Calculated properties

Task: estimate the transition-state theory on HSE06-D3(BJ)//r²SCAN+rVV10 result for the reaction O-H* + Hf(NMe2)4 → O-Hf(NMe2)3* + HNMe2 (Hf(NMe2)4 = tetrakis(dimethylamido)hafnium) on methylated amorphous SiO2 (a model of SiOCH), with 2.8 Si-CH3 and 1.4 OH per nm² (1.45 nm² cell, gas at 10 Pa) (remark: not checked against measurements; an upper limit; one patch of a glass that a learned potential made; the slab may have a lower form).
Answer: Arrhenius activation energy of desorption of the gaseous product (250 °C) 0.62 eV and log10 of the rate constant of desorption of the gaseous product in s⁻¹ (250 °C) 11.7

Q: What does transition-state theory on HSE06-D3(BJ)//r²SCAN+rVV10 give for the reaction O-H* + Ru(EtCp)2 → O-Ru(EtCp)* + EtCpH (Ru(EtCp)2 = bis(ethylcyclopentadienyl)ruthenium) at a full inhibitor layer of acetylacetone (enol) (bound by Hacac + OH* → C5H7O2* + H2O; 3.1 per nm²), less one molecule per cell, on amorphous Ta2O5 surface with an OH density of 4.7 nm⁻² (10 Pa gas pressure, 1.27 nm² cell) (remark: not checked against measurements; one patch of a glass that a learned potential made; the slab has a lower form; with estimated vibrations)?
A: The Arrhenius activation energy of desorption of the gaseous product (250 °C) is 1.18 eV and the log10 of the rate constant of desorption of the gaseous product in s⁻¹ (250 °C) is 8.2.